Simulation summary

GST225 (Cm) / PBEsol / lattice constant a 13.32 Å / unit cell dimension b 6.016 Å / cell length c 9.419 Å
InAlPSb (R3m), S substituting for Sb, 1 in 7 / r2SCAN / lattice constant a 4.233 Å / cell length c 20.96 Å / average nearest-neighbor distance at the 4-coordinate dopant site 2.565 Å / ΔV/V (per-atom volumes) -1.333 %
NbW2Mo (P2/m), Hf at the Nb position (HfNb), (001) biaxial strain ε_∥ = +1% (ordered-cell indexing), 12.5% Hf / PBEsol / lattice constant a 2.772 Å / unit cell dimension b 4.544 Å / cell length c 5.223 Å / average nearest-neighbor distance at the 8-coordinate dopant site 2.789 Å / ΔV/V (per-atom volumes) 0.158 %
Zr3C2N (P-31m), S at the C position (SC) (site 1 of 3), 1/12 substitution / PBEsol / lattice constant a 5.639 Å / cell length c 5.520 Å / average nearest-neighbor distance at the 6-coordinate dopant site 2.491 Å / ΔV/V (per-atom volumes) 1.979 %
cubic antiperovskite Ba3NAs, Te at the As position (TeAs), doped with 12.5% tellurium / r2SCAN / lattice constant a 5.419 Å / average nearest-neighbor distance at the 12-coordinate dopant site 3.924 Å / ΔV/V (per-atom volumes) 0.350 %
TiVO4 (Cmmm) / PBE / lattice constant a 6.518 Å / unit cell dimension b 6.578 Å / cell length c 2.906 Å / crystallographic density D_x 4.340 g cm⁻³ / ⟨d_NN⟩ 1.937 Å / average nearest-neighbor distance around Ti (CN = 6) 1.971 Å
ordered Mg0.5Zn0.5O (R-3m), N at the O position (NO), -1.5% (0001) biaxial strain ({111} of the parent cubic lattice), 1 out of 26 replaced / PBEsol / lattice constant a 2.962 Å / cell length c 14.78 Å / average nearest-neighbor distance at the 6-coordinate dopant site 2.098 Å / ΔV/V (per-atom volumes) 0.239 %
In4Ga2P3As3 (P3m1), Se at the P position (SeP) (site 1 of 3), doped with 16.7% selenium / PBEsol / lattice constant a 4.175 Å / cell length c 20.30 Å / average nearest-neighbor distance at the 4-coordinate dopant site 2.580 Å / ΔV/V (per-atom volumes) 2.293 %
SC16 aluminium arsenide / PBEsol / lattice constant a 6.950 Å
Y2ScInN4 (Cm) / PBE / lattice constant a 11.15 Å / unit cell dimension b 3.380 Å / cell length c 5.839 Å / crystallographic density D_x 6.020 g cm⁻³ / ⟨d_NN⟩ 2.321 Å / lattice angle β of the conventional cell 99.24 °
ordered In0.5Ga0.5Se (Cm) / PBE+D3(BJ) / lattice constant a 16.52 Å / unit cell dimension b 3.894 Å / cell length c 12.10 Å / crystallographic density D_x 5.281 g cm⁻³ / ⟨d_NN⟩ 2.535 Å / lattice angle β of the conventional cell 123.9 °
potassium iodide (Fm-3m) / PBEsol / lattice constant a 7.015 Å / crystallographic density D_x 3.195 g cm⁻³ / ⟨d_NN⟩ 3.507 Å / average nearest-neighbor distance around I (CN = 6) 3.507 Å [observed: a = 7.066 Å, density = 3.13 g/cm³ (theoretical density)]
aluminium monoxycarbide (P-6m2) / r2SCAN / lattice constant a 3.443 Å / cell length c 4.052 Å / crystallographic density D_x 3.272 g cm⁻³ / ⟨d_NN⟩ 1.988 Å / minimum distance between any two atoms 1.988 Å [observed: Al2CO (wurtzite, P63mc): density = 3.09 g/cm³ (X-ray density)]
InGaMgO4 (R3m) / PBEsol / lattice constant a 3.345 Å / cell length c 25.30 Å / crystallographic density D_x 5.542 g cm⁻³ / ⟨d_NN⟩ 1.988 Å / average nearest-neighbor distance around Mg (CN = 4) 1.984 Å
HfZrCu2Si4 (P4mm) / PBE / lattice constant a 3.700 Å / cell length c 9.036 Å
gallium monosulfide (P6_3mc) / PBE+D3(BJ) / lattice constant a 3.591 Å / cell length c 30.82 Å / crystallographic density D_x 3.928 g cm⁻³ / ⟨d_NN⟩ 2.341 Å / mean interlayer spacing ⟨d⟩ 7.705 Å [observed: GaS (hexagonal (lamellar), P63/mmc): density = 3.86 g/cm³]
FeOCl (P2/c), Mn substituting for Fe, 1 in 12 / rev-vdW-DF2 / lattice constant a 3.342 Å / unit cell dimension b 7.788 Å / cell length c 4.917 Å / average nearest-neighbor distance at the 2-coordinate dopant site 1.877 Å / ΔV/V (per-atom volumes) -0.142 %
Mg2BiSbN4 (I-4m2) / PBEsol / lattice constant a 4.585 Å / cell length c 9.398 Å / crystallographic density D_x 7.319 g cm⁻³ / ⟨d_NN⟩ 2.286 Å / average nearest-neighbor distance around Mg (CN = 6) 2.308 Å
Sc2In2GaN5 (R3m), C at the N position (CN) (next to 3 In and 3 Sc), 1/20 substitution / PBEsol / lattice constant a 3.191 Å / cell length c 38.85 Å / average nearest-neighbor distance at the 6-coordinate dopant site 2.262 Å / ΔV/V (per-atom volumes) 0.572 %
CuAu-ordered In0.5Ga0.5Sb / PBEsol / lattice constant a 4.468 Å / cell length c 6.326 Å
GaAl5N6 (Cm) / PBE / lattice constant a 11.49 Å / unit cell dimension b 3.143 Å / cell length c 7.432 Å
GaAl6 (R-3m), Pb substituting for Al (site 2 of 3), 1 in 24 / PBEsol / lattice constant a 2.900 Å / cell length c 48.86 Å / average nearest-neighbor distance at the 12-coordinate dopant site 2.959 Å / ΔV/V (per-atom volumes) 3.774 %
HfTi2N3 (I4/mmm) / PBEsol / lattice constant a 3.060 Å / cell length c 12.97 Å / crystallographic density D_x 8.648 g cm⁻³ / ⟨d_NN⟩ 2.087 Å / minimum distance between any two atoms 2.049 Å
LiPt6Pd (P4/mmm) / PBE / lattice constant a 3.911 Å / cell length c 7.848 Å
chalcopyrite cadmium germanium diphosphide (I-42d), Au at the Cd position (AuCd), 1/8 substitution / r2SCAN / lattice constant a 5.761 Å / cell length c 10.71 Å / average nearest-neighbor distance at the 4-coordinate dopant site 2.448 Å / ΔV/V (per-atom volumes) -1.061 %
niobium monohydride (I4/mmm), Sb at the Nb position (SbNb), 1/16 substitution / r2SCAN / lattice constant a 3.150 Å / cell length c 4.095 Å / average nearest-neighbor distance at the 2-coordinate dopant site 2.248 Å / ΔV/V (per-atom volumes) 0.994 %
D023 zirconium trialuminide / PBEsol / lattice constant a 3.987 Å / cell length c 17.18 Å / crystallographic density D_x 4.188 g cm⁻³ / ⟨d_NN⟩ 2.820 Å / minimum distance between any two atoms 2.819 Å [observed: a = 4.01, c = 17.32 Å (tetragonal), density = 4.1 g/cm³ (tetragonal)]
NiAs-type SnCu, Au at the Cu position (AuCu), doped with 6.25% gold / LDA / lattice constant a 4.092 Å / cell length c 4.973 Å / average nearest-neighbor distance at the 8-coordinate dopant site 2.709 Å / ΔV/V (per-atom volumes) 1.518 %
kesterite-type copper zinc tin sulphide / PBE / lattice constant a 5.475 Å / cell length c 10.94 Å [observed: a = 5.434, c = 10.856 Å (single crystal, stoichiometric)]
RbLiS (P4/nmm), Sb at the S position (SbS), 1/8 substitution / PBEsol / lattice constant a 4.430 Å / cell length c 7.385 Å / average nearest-neighbor distance at the 4-coordinate dopant site 2.827 Å / ΔV/V (per-atom volumes) 5.674 %
AuCu3Sn4 (C2/m), Cd at the Au position (CdAu), 1/4 substitution / PBE / lattice constant a 12.81 Å / unit cell dimension b 4.294 Å / cell length c 7.381 Å / average nearest-neighbor distance at the 8-coordinate dopant site 2.878 Å / ΔV/V (per-atom volumes) 1.205 %
Ba2CaMoO6 (I4/m), F substituting for O (6-fold site), 16.7% F / LDA / lattice constant a 5.845 Å / cell length c 8.423 Å / average distance from the dopant atom to the nearest neighboring atom 2.210 Å / ΔV/V (per-atom volumes) 2.170 %